When D019 Ir$_3$Mo is calculated with rMS-RPBEl, the density of electronic states g(E) within roughly 0.2 eV on either side of the Fermi level is 0.558 states/eV per atom.
We ran optB86b-vdW on MgZnInSn (P3m1) and found that its density of electronic states g(E) within roughly 0.2 eV on either side of the Fermi level is 0.414 states/eV per atom and its Fermi-surface average of v$_F$ is 8.803 10⁵ m/s.